First-principles data

Task: estimate the RPBE result for ZnO (space group P63mc) (wurtzite structure, in compression along [2-1-10], other stresses relaxed).
Answer: true stress in compression at 0.8% strain 0.94 GPa, true stress in compression at 2% strain 2.37 GPa, true stress in compression at 4% strain 4.80 GPa, true stress in compression at 6% strain 7.38 GPa, true stress in compression at 8% strain 10.1 GPa and true stress in compression at 10% strain 13.0 GPa

Q: What does DFT (PBEsol) give for ZrO₂ + 6.25 at.% Sr + 6.25 at.% W (cation basis), orthorhombic Pbca, antipolar (stress-free, one quasi-random Zr28Sr2W2O64 cell) (remark: not checked against measurements)?
A: The calculated VBM–CBM gap (counting any defect levels) is 2.5 eV.

Task: estimate the transition-state theory with Eckart tunneling on PW6B95-D3(BJ)//ωB97X-D3(BJ) result for the gas-phase ligand exchange In(CH3)3 + Si(CH3)3(N(CH3)2) → In(N(CH3)2)(CH3)2 + Si(CH3)4 (remark: not checked against measurements).
Answer: log₁₀ of the second-order rate constant (cm³ molecule⁻¹ s⁻¹) in the infinite-pressure limit at 100 °C -35.1, log₁₀ of the second-order rate constant (cm³ molecule⁻¹ s⁻¹) in the infinite-pressure limit at 200 °C -31.4, log₁₀ of the second-order rate constant (cm³ molecule⁻¹ s⁻¹) in the infinite-pressure limit at 300 °C -29.0 and log₁₀ of the second-order rate constant (cm³ molecule⁻¹ s⁻¹) in the infinite-pressure limit at 400 °C -27.3

Task: estimate the DFT (PBEsol) result for the band of the bend of CH bonded to two C and Ru (the 6th highest in wavenumber of 6 such; 3 modes per cell) at the reacting site after the step RuCp2 → Ru(C5H5)* + C5H5* on pristine Ir(111) (1.0 nm² cell) (remark: not checked against measurements; the product may have lower forms).
Answer: per-cell infrared absorption intensity for light polarized normal to the surface 24 km/mol

Task: estimate the DFT (r2SCAN) result for a vacancy of Hf next to a vacancy of O in monoclinic HfO2 (space group P21/c) (on the O site with 3 Hf neighbours at a mean 2.08 Å, net spin 1 μB at charge +1 and 0 μB at charge 0) (remark: the host also self-traps holes; from an extrapolated curve; such barriers missed their lab check, and real ones can be far lower).
Answer: classical activation energy for hole capture at charge 0, from the CC diagram 0.10 eV and Marcus barrier height for hole trapping at the defect with charge 0 0.10 eV

Q: What does harmonic transition-state theory on optB88-vdW//rev-vdW-DF2 give for the reaction H2* → 2 H* on Si-terminated tetragonal WSi2(112) precovered with 12.1 O per nm² (1.24 nm² cell) (remark: the same calculation in rev-vdW-DF2 missed its lab check on clean surfaces' barriers; the surface itself rearranges; the layer rearranges into a higher form than its reference, and a lower one may exist; the barrier may be too high, as the path starts above the reactants' lowest state; may include a further rebuilding of the surface; the products may have a lower form, or attract)?
A: The log10 of the reverse rate constant in s⁻¹ at 300 °C, per site at unit coverages is 4.8.

Q: What does DFT (PBEsol) give for the band of the O-H stretch of OH bonded to Hf (the highest in wavenumber of 3 such; one mode per cell) at the reacting site before the step Hf-O-H* + AlMe3 → Hf-O-AlMe2* + CH4 (earlier: HfCl4 binds at O-H and loses Cl as HCl, then H2O replaces the grafted group's Cl with OH, releasing HCl (three times)) on (101) surface of α-cristobalite SiO₂ with 4.9 Q³ silanols/nm² (1.6 nm² cell) (remark: such values missed their lab check in r2SCAN+rVV10)?
A: The ν̃_harm is 3828 cm^-1.

Task: estimate the harmonic transition-state theory on RPBE//rev-vdW-DF2 result for the reaction Co(iPr-amd)2* → Co(iPr-amd)* + iPr-amd* on Si-terminated CoSi2(111) precovered with 6.1 Co per nm² (1.49 nm² cell, iPr-amd: N,N'-diisopropylacetamidinate) (remark: DFT didn't follow the whole path; may be too fast, as any rise to the separated fragments isn't counted; may be bound too weakly, as this method favours another spin).
Answer: log10 of the reaction probability per incident gas molecule at 300 °C -12.7

Task: estimate the r2SCAN on HSE06 geometries result for a Be_{Al}-Ge_{Al} pair in wurtzite AlN (space group P6₃mc) (charge -1, spin 1/2, about Cs symmetry, nucleus: Al with 4 N at 1.86 to 1.90 Å, 3.16 Å from the atom with the most spin, mean of 2 alike) (remark: this charge is never the stable one).
Answer: ²⁷Al quadrupolar coupling constant 1.79 MHz and ∫(ρ↑ − ρ↓) dV over the atom's Voronoi cell 0.011 electrons

Task: estimate the LAK on r2SCAN geometries result for an O atom (bonded to 3 Ga; to 4 Ga without the defect; 3.52 Å from the defect) at an O vacancy (charge +2; the missing O was bonded to 2 Ga and 1 Zn; nearest metals Zn at 1.7 Å, Ga at 2.2 Å, Ga at 2.6 Å, Ga at 3.1 Å and Zn at 3.1 Å) in amorphous Ga-Zn mixed oxide with a molar Ga-to-Zn ratio of 2:1 (remark: such values missed their lab check; a learned potential made the glass; includes a lasting rearrangement of the glass).
Answer: NQCC C_Q for ¹⁷O 5.68 MHz

Task: estimate the PBEsol on r2SCAN geometries result for one impact of a neutral 25 eV H atom on pristine Ru(0001) (incident along the normal, on a line that passes 0.77 Å from Ru at the top and 1.30 Å from Ru 2.0 Å below the top, slab at 0 K, at the moment of the greatest force on the projectile) (remark: not checked against measurements; one trajectory, not a mean; leaves out the loss to the electrons, which may be larger).
Answer: PE vs. resting slab + distant projectile 18.37 eV

Q: What does r2SCAN + T-matrix and Boltzmann transport give for the Cᵢ defect in β-Si₃N₄ (space group P6₃/m) (charge -2, no free-carrier scattering, 1e20 defects/cm³, averaged over directions) (remark: this method missed its lab check on dopants that give free carriers; the defect's scattering is probably a little low; this method makes the pure crystal's conductivity far too high)?
A: The lattice thermal conductivity at 300 K with defect scattering from force-constant changes only (defect mass neglected) is 84.5 W m-1 K-1.

Q: What does TASK on r2SCAN geometries give for Si₃Ge:Pb (P-4m2, [Pb] = 7.5×10²⁰ cm⁻³, 2.08% of Si sites) (ordered alloy, periodic array of neutral dopants, site beside 2 Si and 2 Ge, at the undoped r2SCAN lattice, site symmetry mm2, no spin-orbit coupling) (remark: not checked against measurements; another form is close in energy, and other methods may prefer it)?
A: The no. of free carriers per dopant (host conduction or valence band) is 0.00.

Task: estimate the DD-PBE0 on HSE06 geometries result for a F_{O}-P_{Si} pair in hafnon (HfSiO₄) (charge +1, spin 1/2, about Cs symmetry, nucleus: O with 1 P at 1.54 Å and 2 Hf at 2.20 to 2.41 Å, 1.54 Å from the atom with the most spin, mean of 2 alike) (remark: this charge is never the stable one).
Answer: isotropic ¹⁷O HFCC -36.2 MHz, axial component of the ¹⁷O hyperfine tensor, (A∥ − A_iso)/2 -16.1 MHz, ¹⁷O quadrupolar coupling constant C_Q -5.34 MHz and ∫(ρ↑ − ρ↓) dV over the atom's Voronoi cell 0.088 electrons

Task: estimate the optB86b-vdW on r2SCAN geometries result for the Be_{N} defect in WN (space group Pm3̄m) (rich limits set by the pure elements or spontaneous vacancies, ignoring other compounds) (remark: not checked against measurements).
Answer: solution energy of Be under W-rich conditions, relative to bulk Be 0.93 eV and solution energy of Be under N-rich conditions, relative to bulk Be 2.02 eV

Task: estimate the r2SCAN+rVV10 result for the band of the bend of SiH bonded to three Si (mixed with the wag of NH2 bonded to Si; 2 modes per cell) at the reacting site after the step N-H* + SiMe3(NMe2) → N-SiMe3* + HNMe2 on Si(100)-(2×1), with one NH2 and one H on each dimer, and every NH2 on the same side of the row (1.2 nm² cell) (remark: not checked against measurements; the product may have lower forms).
Answer: per-cell infrared absorption intensity for light polarized normal to the surface 6.7 km/mol

Task: estimate the r2SCAN+rVV10//rev-vdW-DF2 result for TaCl₅ on TaSi₂(101̄2) with Si termination and an Cl precoverage of 7.9 per nm² (1.53 nm² cell) (remark: the same calculation in rev-vdW-DF2 missed its lab check on clean surfaces; the surface itself rearranges; the layer rearranges into a lower form than its reference; may include a further rebuilding of the surface).
Answer: energy of adsorption (negative = exothermic) -0.45 eV

Q: What does PBEsol ΔSCF on r2SCAN+rVV10 geometries give for a C atom (in C5H7O2; bonded to O and 2 C; one of 2 alike) of reacted acetylacetone (enol) (split into C5H7O2 (on Zr) and H (on O)) on hydroxylated m-ZrO₂(001) at a bridging OH coverage of 7.5 nm⁻² (coverage 0.93 per nm²) (remark: its lab check passed, but had no case like this; other products may be lower)?
A: The E_B(C 1s) (adsorbate-free surface E_vac = 0, calibrated to one experimental line) is 291.69 eV.

Q: What does binary-encounter-Bethe (BEB) theory on G0W0 levels//ωB97X-D3(BJ) give for gaseous Te(NMe2)(OH) (name: (dimethylamido)(hydroxo)tellurium) (remark: not checked against measurements)?
A: The electron kinetic energy at the ionisation cross-section peak (E_peak) is 70 eV.

Q: What does DFT (r2SCAN) give for the Os_{N} defect in TiN (space group Fm3̄m) (remark: not checked against measurements)?
A: The heat of solution of osmium (references: bulk Os, N₂) is 9.65 eV.

Q: What does r2SCAN+rVV10 give for TSA adsorbed on bare Al(111) (coverage 0.91 per nm², intact) (remark: this method missed its lab check)?
A: The adsorption energy, defined as E(adsorbate/surface) − E(surface) − E(free adsorbate) is -0.49 eV.

Task: estimate the r2SCAN with HSE06 band edges result for interstitial Ag in zinc-blende ZnSe (space group F-43m) (with the pure elements as reservoirs) (remark: a lower state may be missing; not checked against measurements).
Answer: energy of defect formation with the Fermi level at the gap centre 1.59 eV and most stable charge state with the Fermi level at midgap 1 e

Q: What does rev-vdW-DF2 give for the sublimation Fe2(iPr-amd)4(s) → Fe2(iPr-amd)4(g) (molecular crystal, space group C2/c, 2 formula units per primitive cell) (remark: this method missed its lab check on differences between like compounds; this functional's sublimation energies depend on the pseudopotentials)?
A: The electronic energy change on sublimation (no vibrational terms) is 175.6 kJ mol⁻¹, the enthalpy of sublimation at 298 K, estimated as the static sublimation energy minus 2RT is 170.6 kJ mol⁻¹, the static sublimation energy without molecular relaxation is 178.9 kJ mol⁻¹ and the energy of the gas-phase optimised molecule relative to the isolated molecule in its crystal conformation is -3.3 kJ mol⁻¹.

Task: estimate the DFT (r2SCAN) result for an O atom (bonded to 3 Ga; 3.64 Å from the defect) at an O vacancy (charge +2; the missing O was bonded to 3 Ga; nearest metals Ga at 1.9 Å, Ga at 2.6 Å, Ga at 2.8 Å, Ga at 3.0 Å and Ga at 3.0 Å) in amorphous Ga-Zn oxide (Ga:Zn = 5:1) (remark: not checked against measurements; a learned potential made the glass; includes a lasting rearrangement of the glass; without the cell's charged background, about 0.2 eV higher per unit of positive charge; with the core hole its sign may differ).
Answer: initial-state O 1s core-level binding energy shift relative to the O average in the defect-free film 0.74 eV and initial-state O 1s core-level binding energy shift relative to the same atom in the defect-free structure -0.06 eV

Q: What does r2SCAN+rVV10 give for a single Pb adatom supported on a WS₂ monolayer sheet (remark: this method missed its lab check on barriers)?
A: The adatom migration barrier for hopping in the most favorable direction is 0.266 eV.

Q: What does r2SCAN+rVV10 give for a shorted capacitor of monoclinic (P21/c) Hf0.5Zr0.5O2 (001) between Ni(001) electrodes (8 cation planes thick, ordered alloy, clamped to the polar phase's lattice, twofold axis a along the polar phase's long axis, fcc Ni strained to fit the film, abrupt single-domain model, at the narrower of its two interfaces) (remark: not checked against measurements)?
A: The 2D density of O(film)···Ni(electrode) close contacts is 11.4 per nm², the length of the shortest contact between oxygen in the film and nickel in the electrode is 1.93 angstrom, the mean separation of film O and electrode Ni atoms in contact across the interface is 1.97 angstrom, the 2D density of Hf(film)···Ni(electrode) close contacts is 17.0 per nm², the length of the shortest contact between hafnium in the film and nickel in the electrode is 2.60 angstrom and the mean separation of film Hf and electrode Ni atoms in contact across the interface is 3.15 angstrom.

Task: estimate the DFT (r2SCAN) result for Mo migration by the vacancy mechanism in NbSi2 (space group P6222) (on Nb's site, paired with a vacancy of Nb) (remark: not checked against measurements).
Answer: solute–vacancy binding enthalpy at 0 K (positive when the pair is bound) 0.22 eV

Task: estimate the HSE06 on r2SCAN geometries result for an O atom (bonded to 4 In; 3.77 Å from the defect) at interstitial H (charge -1; as a hydroxyl; nearest metals In at 2.5 Å, In at 2.6 Å, Ga at 2.6 Å, In at 2.6 Å and In at 2.8 Å) in amorphous InGaZnO_x (In/Ga/Zn molar ratio 3/2/1) (remark: such values missed their lab check; a learned potential made the glass; it may ionize in a larger cell; metals trap two of the electrons, and in HSE06 such forms are almost never as stable as charge +1).
Answer: NQCC C_Q for ¹⁷O 1.94 MHz

Task: estimate the PBE0-D4//rev-vdW-DF2 result for the sublimation of solid Pt₂(CO)₂Cl₄ to gaseous Pt₂(CO)₂Cl₄ (molecular crystal, space group P42/m, 2 formula units per primitive cell) (remark: the same calculation in rev-vdW-DF2 missed its lab check on differences between like compounds).
Answer: electronic energy change on sublimation (no vibrational terms) 86.4 kJ mol⁻¹, molar enthalpy of sublimation at T = 298 K 81.6 kJ mol⁻¹ and DFT-D4 dispersion term in the electronic sublimation energy 124.9 kJ mol⁻¹

Q: What does PBEsol on r2SCAN geometries give for Sb on Ti's site in Ti2AlC (space group P63/mmc) (remark: not checked against measurements)?
A: The defect formation energy of dissolved Sb, chemical potentials fixed by bulk Sb and bulk Ti is 4.01 eV.

Q: What does DFT (PBEsol) give for Mo substituting for Cu at the Σ5 (310)[001] symmetric tilt grain boundary in θ-CuAl2 (1.1 solute atoms per nm²) (remark: not checked against measurements; may include another fault beside the boundary; a lower, rearranged form isn't counted)?
A: The E_seg at the most stable site vs. the same site type in bulk CuAl₂ (negative if bound) is 0.03 eV.

Q: What does PBEsol ΔSCF on r2SCAN+rVV10 geometries give for an Al atom (bonded to 3 C, and to As of the surface) of intact adsorbed AlEt3 on bare GaAs (110) substrate (coverage 0.74 per nm²) (remark: its lab check passed, but had no case like this; partly dissociated, with a bond stretched by over 18%; its calibration, in a metal, may not carry over)?
A: The E_B(Al 2p3/2) (adsorbate-free surface E_vac = 0, calibrated to one experimental line) is 77.99 eV.